Simulation summary

Q: What does rev-vdW-DF2 give for CH2NC adsorbed on Al/Ir-terminated IrAl(110)?
A: The adsorbate net charge from Bader charge analysis is -0.52 e, the work function change upon adsorption at one adsorbate per 1.02 nm² is -0.25 eV and the ω_max of the adsorbate (harmonic) is 3014 cm⁻¹.

Task: estimate the DFT-r2SCAN result for interstitial-site H at the 70° asymmetric boundary joining (10 -6 -4 1) and (8 -6 -2 -9) grain surfaces in Ru (hcp) (site ranked 36 of 112 from the most stable by a learned potential, 0.99 solute atoms per nm²) (remark: not checked against measurements).
Answer: E_seg relative to the most stable site in bulk Ru (negative if bound) -0.01 eV

Q: What does r2SCAN+rVV10 give for the etch step *CuCl + *Cl → CuCl2(g) (the Cu is an adatom, and takes Cl from the terrace) on Cu(111) with 1.1 Cl/nm² on the terrace (0.88 nm² cell) (remark: not checked against measurements)?
A: The reaction energy to the adsorbed products, before desorption is -0.12 eV.

Q: What does transition-state theory on HSE06-D3(BJ)//r2SCAN+rVV10 give for the reaction N-H* + Ru(tmm)(CO)3 → N-Ru(CO)3(tmm·H)* (Ru(tmm)(CO)3 = tricarbonyl(trimethylenemethane)ruthenium) at a full inhibitor layer of acetic acid (bound by AcOH + NH2* → C2H3O2* + NH3; 4.3 per nm²) on a-Si3N4 with an areal density of 4.3 per nm² for NH2 and 4.3 per nm² for NH (1.16 nm² cell, gas at 10 Pa) (remark: not checked against measurements; its edge-sharing tetrahedra may be unusually reactive; one patch of a glass that a learned potential made; other bonds change too; the product can fall back, so it assumes a further step that takes 1 s; the slab has a lower form; with estimated vibrations)?
A: The base-10 logarithm of the per-site net rate in s⁻¹ at 150 °C, assuming no competing reactions is -26.8, the base-10 logarithm of the per-site net rate in s⁻¹ at 250 °C, assuming no competing reactions is -24.2 and the base-10 logarithm of the per-site net rate in s⁻¹ at 350 °C, assuming no competing reactions is -22.5.

Q: What does r2SCAN+rVV10 give for the reaction O-Ru(C5H5)* + H2O + H2O → O-Ru(OH)* + CpH + H2O (co-reactant's ligand exchange; following O-H* + RuCp2 → O-Ru(C5H5)* + CpH; the grafted Ru is bonded to one O and one OH of the surface) on α-cristobalite SiO2(101) with 4.9 single silanols per nm² (1.63 nm² cell)?
A: The zero-point correction to the co-adsorption energy of both molecules before reaction is 0.20 eV and the ΔZPE of reaction (separated reactants → separated products) is 0.00 eV.

Task: estimate the PBE0-D3(BJ)//ωB97X-D3(BJ) result for the gas-phase dissociative electron attachment e⁻ + SnMe2Br → SnMeBr⁻ + CH3 (remark: not checked against measurements).
Answer: thermodynamic energy threshold E_thr at 0 K 0.11 eV

Task: estimate the ωB97M-V/SMD//B3LYP-D4 result for the first intermediate in the aqueous cleavage of the Sn-O bond of Sn(OH)3-OSi(OH)3 (a cluster model of a silicate of Sn) by HF2⁻ (3 further explicit waters, etchant at 1 mol/L, a path on which the metal first binds the new group; at this point: with the bond whole and a new group other than water on the metal).
Answer: Wiberg bond index of the Sn–O bond to the leaving group 0.55, IAO-derived charge of the tin center 2.00 e, IAO partial charge of the leaving oxygen atom -1.05 e and Sn–F Wiberg index for the newly created bond 0.47

Task: estimate the RPBE ΔSCF on r2SCAN+rVV10 geometries result for a surface Ni atom (bonded to 6 Al and 4 Ni, and to 2 C of the adsorbate; 0.1 Å above the adsorbate-free surface's top heavy atom) beside intact adsorbed C2H4 on pristine NiAl(110) (coverage 1.08 per nm²) (remark: its lab check passed, but had no case like this).
Answer: Ni 2p3/2 core-level binding energy (CLBE, Fermi-level reference, aligned to one measured peak) 853.12 eV and ΔE_B(Ni 2p3/2) relative to the substrate line 0.25 eV

Q: What does detailed balance with unit sticking on optB88-vdW//rev-vdW-DF2 give for Mo(C6H6)2 adsorbed on Mo(110) (remark: the same calculation in rev-vdW-DF2 missed its lab check on binding energies)?
A: The log10 of the desorption rate constant in s⁻¹ at 200 °C is -4.1, the log10 of the desorption rate constant in s⁻¹ at 300 °C is -0.6 and the log10 of the desorption rate constant in s⁻¹ at 400 °C is 1.8.

Q: What does PBE0-D4//rev-vdW-DF2 give for solid Al2(C5H12N2)(Me)4 (molecular crystal, space group P2/c, 2 formula units per primitive cell) (remark: the same calculation in rev-vdW-DF2 missed its lab check on differences between like compounds)?
A: The static energy of sublimation ΔE_sub, phonons and molecular vibrations excluded is 95.0 kJ/mol, the heat of sublimation at 298 K is 90.0 kJ/mol and the change in D4 dispersion energy on sublimation (static, gas minus crystal) is 92.1 kJ/mol.

Q: What does r2SCAN + SOC + Boltzmann transport with a constant mean free path give for RhPb (P6/mmm) (r2SCAN structure) (remark: the same calculation in r2SCAN missed its lab check; so anisotropic that a polycrystal's value can lie far from the mean)?
A: The ordinary R_H (B ∥ a, B → 0, 295 K) is 0.106 ×10⁻¹⁰ m³/C, the ordinary weak-field Hall coefficient at 295 K with the field along the c axis (negative for electron-like carriers) is -26.7 ×10⁻¹⁰ m³/C and the ordinary R_H at 295 K (low-field limit, directional average, negative if electron-like) is -8.85 ×10⁻¹⁰ m³/C.

Task: estimate the DFT-r2SCAN result for a Nb_Ti center in rock-salt TiN (Fm-3m) (remark: not checked against measurements).
Answer: relaxation volume 2.8 Å3, formation energy sensitivity to equibiaxial tensile strain in the (001) plane, ∂E_form/∂ε -80 meV/% and ∂E_form/∂ε for [100] uniaxial loading with free lateral relaxation, tensile strain positive -33 meV/%

Task: estimate the scalar-relativistic Hartree-Fock result for the isolated neutral Xe–La diatomic system (lowest electronic state found, relative to the separate atoms) (remark: not checked against measurements).
Answer: interatomic potential energy U(r) at r = 0.8 Å 826.6 eV, interatomic potential energy U(r) at r = 0.9 Å 538.5 eV, interatomic potential energy U(r) at r = 1 Å 361.8 eV, interatomic potential energy U(r) at r = 1.1 Å 252.6 eV, interatomic potential energy U(r) at r = 1.2 Å 181.6 eV and interatomic potential energy U(r) at r = 1.3 Å 132.9 eV

Task: estimate the LAK on r2SCAN geometries result for a Ga atom (neighbours O at 1.93, 1.93, 1.99 and 2.03 Å; H at 1.66 Å; nearest metal Zn at 3.12 Å; 1.66 Å from the defect) at an O vacancy holding two H (charge 0; as two H on metals; the missing O was bonded to 3 In and 1 Ga; nearest metals Ga at 1.9 Å, In at 2.3 Å, In at 2.3 Å, In at 2.4 Å and In at 3.5 Å) in amorphous In-Ga-Zn oxide (In:Ga:Zn = 5:1:3) (remark: such values missed their lab check; a learned potential made the glass).
Answer: ⁷¹Ga quadrupolar coupling constant C_Q -16.6 MHz and η (EFG) 0.65

Q: What does HSE06 on r2SCAN geometries give for an In atom (with a share of the trapped electrons; neighbours O at 2.14, 2.21 and 2.26 Å; nearest metal Ga at 3.13 Å; 1.3 Å from the defect) at an O vacancy (charge 0; the missing O was bonded to 2 In and 1 Zn; nearest metals In at 1.3 Å, In at 2.2 Å, Zn at 2.8 Å, Ga at 3.2 Å and In at 3.5 Å) in amorphous In-Ga-Zn oxide (In:Ga:Zn = 3:1:1) (remark: such values missed their lab check, which had only other elements; a learned potential made the glass; includes a lasting rearrangement of the glass; the sign means little, as η is near 1)?
A: The ¹¹⁵In C_Q is -313 MHz and the η (EFG) is 0.87.

Q: What does rev-vdW-DF2//r2SCAN+rVV10 give for the reaction [C4H12NSi]* + MoCp2H2 → H* + [C4H12NSi]MoH(C5H5)2* (MoCp2H2 = bis(cyclopentadienyl)dihydridomolybdenum) at a full inhibitor layer of bis(dimethylamino)dimethylsilane (bound by SiMe2(NMe2)2 → SiC4H12N* + C2H6N*; 1.3 per nm²) on bare tungsten(110) (1.48 nm² cell) (remark: not checked against measurements; from a constrained structure, not a true saddle)?
A: The TS energy relative to separated reactants is 2.23 eV and the activation energy from the adsorbed state is 2.83 eV.

Q: What does DFT (LDA) give for Y-doped wurtzite ZnO with Y on 8.33% of cation sites and charge-compensating vacancies on 4.17% of cation sites (stress-free, one quasi-random Zn42Y4O48 cell, single domain) (remark: the same calculation in r2SCAN+rVV10 missed its lab check; functionals disagree widely)?
A: The effective piezoelectric coefficient d33,f of a clamped film along c is 5.80 pm/V.

Q: What does PW6B95-D3(BJ)//ωB97X-D3(BJ) give for the gas-phase oxidative addition Ru(Me-amd)2(CO) + NH3 → RuH(Me-amd)2(NH2)(CO) (Me-amd: N,N'-dimethylacetamidinate) (remark: the same calculation in ωB97M-V missed its lab check on activation energies)?
A: The activation enthalpy at 298 K relative to the separated reactants on the singlet surface is 95.7 kJ/mol.

Q: What does r2SCAN+rVV10 give for a surface Al atom (bonded to 3 O, and to Cl of the adsorbate; 0.5 Å above the adsorbate-free surface's top heavy atom) beside the adsorbed product of the step HfCl4 → HfCl3* + Cl* on clean α-Al2O3(0001) (coverage 0.73 per nm²) (remark: the product may have lower forms)?
A: The smallest bonded Al–O distance is 1.76 Å, the longest Al–O bond length is 1.77 Å and the surface–adsorbate Al–Cl bond length is 2.12 Å.

Q: What does ωB97X-D3(BJ) give for gaseous GeMe3(NSi2H6)⁺ (doublet, cation of: (disilylamino)trimethylgermane)?
A: The zero-point energy is 4.557 eV.

Q: What does PBE0-D3(BJ)/SMD//B3LYP-D4 with no outer waters give for the aqueous conversion of [Co(C4H3O6)(H2O)3]⁻ (octahedral, quartet, ligand bound by 1 alcohol O, 1 alcohol OH and 1 carboxyl O, protonated at coordinated alcohol O) to [Co(C4H3O6)(H2O)4]⁻ (octahedral, quartet, ligand bound by 1 alcohol O and 1 alcohol OH, protonated at coordinated alcohol O) (balanced by liquid water; ligand, in any protonation state: L-tartrate) (remark: not checked against measurements)?
A: The standard Gibbs free energy change at 25 °C is 12.4 kJ/mol.

Task: estimate the RPBE-D3//r2SCAN+rVV10 result for SiH3(NMe2) adsorbed on fluorinated anatase TiO2(101), with 5.2 terminal F and 5.2 bridging F per nm² (coverage 0.86 per nm², intact) (remark: not checked against measurements; the gap nearly closes, so it's sensitive to the cell and method).
Answer: energy of adsorption, negative when adsorption is favorable -0.65 eV

Q: What does PBEsol on r2SCAN geometries give for a-SiO2 with one OH per six Si and one extra Zn atom (charge +2, Fermi level at mid-gap, mean over cells' lowest sites) (remark: not checked against measurements; the glass is a bond-switching model)?
A: The E_sol vs. bulk Zn is 2.14 eV and the insertion energy relative to an isolated Zn atom is 0.56 eV.

Task: estimate the DFT-r2SCAN result for a Zn atom (neighbours O at 1.94, 1.94, 1.99 and 2.14 Å; nearest metal Ga at 2.80 Å; 3.04 Å from the defect) at an O vacancy holding one H (charge 0; as H on metal; the missing O was bonded to 1 Ga and 2 Zn; nearest metals Ga at 1.8 Å, Zn at 1.9 Å, Zn at 2.1 Å, Zn at 3.0 Å and Ga at 3.4 Å) in a-Ga-Zn-O (cation ratio Ga:Zn = 1:2) (remark: a learned potential made the glass; this form is never the stable one in HSE06).
Answer: l = 0 component of the spin population in the atom's PAW augmentation sphere 0.002 electrons, p-orbital spin population in the atom's PAW sphere 0.003 electrons and d contribution to the atomic spin moment inside the PAW sphere 0.002 electrons

Task: estimate the LAK with a full core hole on r2SCAN geometries result for a hydroxyl's O at interstitial H (charge +1) in amorphous multicomponent oxide with In, Ga and Zn cations in a mole ratio of 1:3:6 (remark: such values missed their lab check; a learned potential made the glass; some sites aren't minima in HSE06; some sites include a lasting rearrangement of the glass).
Answer: ⟨E_onset⟩ of the O K edge (mean of 3 sites coordinated to 3 Zn, σ_abs = 0.25 Mb, broadening 1 eV, aligned to exp. ZnO peak) 533.71 eV, center of gravity of the O K-edge absorption from 528 to 548 eV (mean of 15 sites, 1 eV broadening, energy scale calibrated to the measured ZnO peak) 539.46 eV, lowest O K-edge XAS centroid among 15 sites (528–548 eV window, 1 eV broadening, aligned to the experimental peak of ZnO) 538.98 eV, O K-edge NEXAFS centroid position over 528–548 eV, highest among 15 sites, after broadening by 1 eV and aligning to the peak measured for ZnO 539.88 eV, 1σ width of the distribution of O K-edge spectral centroids over 15 absorbing sites 0.29 eV and O K-edge XAS centroid (528–548 eV, 1 eV broadening, calibrated to the measured ZnO peak), averaged over the 3 sites bonded to 1 Ga and 1 Zn 539.53 eV

Task: estimate the DFT-r2SCAN result for a Ga vacancy near the interface of Al2O3 on GaN(0001) (3.4 Å into the GaN from interface 1, the Ga face, (0001), of GaN against Al2O3, at a site bonded to 4 N) (remark: one site in one model; a metastable level in HSE06; the same calculation in HSE06 missed its lab check).
Answer: ε(0/-1) − E_VBM, GaN 1.07 eV and ε(-1/-2) − E_VBM, GaN 1.34 eV

Q: What does binary-encounter-Bethe (BEB) theory on Hartree-Fock orbitals with an ωB97M-V threshold give for gaseous IO2 (name: iodine dioxide) (remark: not checked against measurements; its ionization threshold is unsure)?
A: The total electron ionization cross section at 12 eV is 0.117 Å², the total electron ionization cross section at 15 eV is 0.576 Å², the total electron ionization cross section at 20 eV is 1.88 Å², the total electron ionization cross section at 30 eV is 3.97 Å², the total electron ionization cross section at 50 eV is 5.90 Å² and the total electron ionization cross section at 70 eV is 6.50 Å².

Task: estimate the r2SCAN+rVV10 result for a free-standing (100) slab of polar orthorhombic (Pca21) ZrO2 with 6 cation layers (polar axis c, 1×2 cell, bare, doped with 2 Y for Zr and 1 O vacancy per 51 Å² cell, dopants in the middle layers) (remark: not checked against measurements; the doped film is only metastable; the k-mesh can miss a band edge).
Answer: ionization energy of the surface with the higher vacuum level 7.58 eV, surface ionization potential on the side where the vacuum level lies lower 7.25 eV, higher-vacuum-level-side electron affinity 3.88 eV, χ (surface with lower E_vac) 3.54 eV and calculated band gap E_g (counting any surface states) 3.7 eV

Q: What does DFT-r2SCAN give for an O atom (bonded to 3 In and 1 Zn; 3.47 Å from the defect) at interstitial H (charge -1; as a hydroxyl; nearest metals Zn at 2.4 Å, Zn at 2.6 Å, In at 2.8 Å, Zn at 3.2 Å and In at 3.3 Å) in amorphous InGaZnO4 of low density (5.53 g/cm³) (remark: not checked against measurements; a learned potential made the glass; metals trap two of the electrons, and in HSE06 such forms are almost never as stable as charge +1; without the cell's charged background, about 0.2 eV higher per unit of positive charge; with the core hole its sign may differ)?
A: The initial-state O 1s binding energy relative to the average for oxygen in the defect-free film is -0.05 eV and the defect-induced initial-state shift in the O 1s binding energy of the same atom is -0.14 eV.

Task: estimate the r2SCAN+rVV10 result for one HF molecule in amorphous SiOCN with 11 at.% H (Si40O40N18C10H14 model) (at one cell's lowest site, centred 2.18 Å from the nearest atom of the undisturbed glass, closest contact H to O 1.50 Å) (remark: not checked against measurements; the glass is a bond-switching model; for the intact gas, which may also react with the glass).
Answer: ΔE_sol (free gas → dissolved state, negative if exothermic) -0.78 eV and change in zero-point energy on dissolution 0.07 eV

Q: What does HISS give for a Cu_i center in c-Si (net spin 0 μB at charge +1 and 1 μB at charge 0) (remark: depends on the cell's size; such values missed their lab check)?
A: The vertical emission energy for radiative electron capture at charge state +1 is 0.09 eV, the vertical optical transition energy for electron ionization at q = 0 is 0.11 eV, the vertical emission energy for radiative hole capture at charge state 0 is 1.31 eV and the Franck-Condon photoionization energy for hole release from charge +1 is 1.33 eV.

Q: What does ωB97M-V//ωB97X-D3(BJ) give for dissociative ionization of gaseous YOCl into YCl + O⁺ + 2 e⁻ by electron impact (remark: not checked against measurements)?
A: The thermodynamic energy threshold E_thr at 0 K is 20.27 eV.